DFT results

compound, space group, system, theory, remark, result
C, Fd-3m, "Co on C's site, in its lowest form at each charge", DD-r2SCAN, -, "lowest eigenvalue of the elastic dipole tensor in charge state 0 (positive for lattice expansion) 17.5 eV; P2 (q = 0), elastic dipole tensor eigenvalue with P1 ≤ P2 ≤ P3 (positive for expansion) 17.8 eV; P1 in the 0 charge state (elastic dipole principal values ordered P1 ≥ P2 ≥ P3, positive for dilatation of the crystal) 33.2 eV"
β-N4Si3, -, "interstitial carbon, net spin moment: 0 μB for charge +4, 1 μB for charge +3", DD-r2SCAN, "an unsure charge correction; such barriers missed their lab check, and real ones can be far lower", "classical activation energy for hole capture at charge +3, from the CC diagram 0.16 eV; nonradiative hole capture barrier in the Marcus approximation, charge state +3 before capture 0.13 eV"
wurtzite GaN, P63mc, "interstitial H, charge 0, spin 1/2, about C3v symmetry, nucleus: N with 4 Ga at 1.94 to 1.96 Å, 2.43 Å from the atom with the most spin, mean of 3 alike", PBEsol on HSE06 geometries, this charge is never the stable one, ¹⁴N isotropic hyperfine coupling constant 10.3 MHz; ¹⁴N dipolar HFCC A_dip (A∥ = A_iso + 2A_dip) 2.35 MHz; ¹⁴N NQCC -0.07 MHz; net spin within the atom's Voronoi cell 0.044 electrons
Pca2_1 Hf0.5Zr0.5O2 (011) slab in vacuum (8 cation layers), -, "polar axis along c, alternating Hf and Zr planes, 3 NH3 adsorbed per 37 Å² surface cell on each side", r2SCAN+rVV10, not checked against measurements; some molecules are loosely bound and turn easily; sensitive to the arrangement of H, vacuum level (VL) offset of the +P face with respect to the −P face -0.93 eV
"Ru(acac)(CO) surface species (acac = 2,4-pentanedionate) on (10-15)-oriented Ru", -, acac: acetylacetonate, rev-vdW-DF2, this method missed its lab check, "E_form using solid Ru and CH4, H2O and H2 gases as references 4.12 eV"
hexagonal AlN, P63mc, "WZ, [2-1-13] tension, other σij = 0", r2SCAN, -, true tensile stress at 1% strain 3.18 GPa; true tensile stress at 2.5% strain 7.82 GPa; true tensile stress at 5% strain 15.2 GPa; true tensile stress at 7.5% strain 22.0 GPa; true tensile stress at 10% strain 28.2 GPa; true tensile stress at 12.5% strain 33.6 GPa
[In(C10H8N2)(H2O)4]³⁺(aq), -, "octahedral, singlet, ligand bound by 2 ring N; ligand, in any protonation state: 2,2′-bipyridine", ωB97M-V/SMD//B3LYP-D4 with no outer waters, -, E(HOMO) -9.586 eV; energy of the lowest unoccupied molecular orbital (which may be diffuse) -0.726 eV; implicit solvation energy -1658.0 kJ/mol; dipole moment about the center of mass 14.54 D
"F-covered Ge(100) at 4.7 F atoms/nm², starting from the clean p(2×2) buckled-dimer surface", -, "reaction HF(g) → F(surface) + 1/2 H2(g), simulation cell with a 1.28 nm² cross-section parallel to the surface", RPBE//r2SCAN+rVV10, r2SCAN+rVV10 missed its lab check on metals, mean energy change of the reaction on going from zero to this coverage -0.62 eV